First-principles data

- trigonal Ge₂As₂Te₅(0001)/cubic SrF₂(111) interface: r2SCAN+rVV10 with HSE06 band edges valence offset (film less substrate) 4.64 eV, conduction offset (film less substrate) -3.98 eV
- orthorhombic GdScO₃(001)/tetragonal SnO₂(100) interface: r2SCAN+rVV10 with HSE06 band edges (remark: 4f levels left out) valence offset (film less substrate) -0.14 eV, conduction offset (film less substrate) 3.28 eV
- I-42d AgAlS2(101) on I-42d MgSiAs2(101), fit 2: DFT-HSE06 (remark: this method missed its lab check) valence offset (film less substrate) -0.55 eV, conduction offset (film less substrate) 0.88 eV
- F-43m CdS(110) on F-43m CuBr(110): DFT-HSE06 (remark: not checked against measurements) valence offset (film less substrate) -1.09 eV, conduction offset (film less substrate) -1.16 eV
- Fm-3m BaS(100) on P4/nmm BiOF(001): r2SCAN+rVV10 with HSE06 band edges valence offset (film less substrate) 2.04 eV
- tetragonal AgAlS₂(110)/chalcopyrite MgGeP₂(110) interface: DFT-HSE06 (remark: not checked against measurements) valence offset (film less substrate) -0.85 eV, conduction offset (film less substrate) 0.25 eV
- tetragonal Ga₂AsP(112) [zincblende (110)]/tetragonal ZnSnP₂(110) interface, coincidence cell 3: r2SCAN+rVV10 with dielectric-dependent hybrid r2SCAN band edges (remark: not checked against measurements) valence offset (film less substrate) 0.11 eV, conduction offset (film less substrate) 0.18 eV
- tetragonal InGaSb₂(112) [zincblende (110)]/chalcopyrite AgInTe₂(110) interface, coincidence cell 2: r2SCAN+rVV10 with HSE06 band edges (remark: not checked against measurements) valence offset (film less substrate) 0.52 eV, conduction offset (film less substrate) -0.16 eV
- tetragonal ZnGeAs₂(110)/tetragonal AgInS₂(110) interface: r2SCAN+rVV10 (remark: not checked against measurements) valence offset (film less substrate) 0.75 eV, conduction offset (film less substrate) 0.55 eV
- orthorhombic Sr₃GeO(100)/cubic BaZrO₃(110) interface: r2SCAN+rVV10 with HSE06 band edges valence offset (film less substrate) 4.57 eV, conduction offset (film less substrate) 0.55 eV
- Pbcn Rh2O3(010) on Ia-3 Gd2O3(110): r2SCAN+rVV10 with HSE06 band edges (remark: 4f levels left out) valence offset (film less substrate) 0.67 eV, conduction offset (film less substrate) -2.16 eV
- tetragonal AgGaSe₂(110)/chalcopyrite MgGeAs₂(110) interface: r2SCAN+rVV10 with dielectric-dependent hybrid r2SCAN band edges (remark: not checked against measurements) valence offset (film less substrate) -0.40 eV, conduction offset (film less substrate) -0.48 eV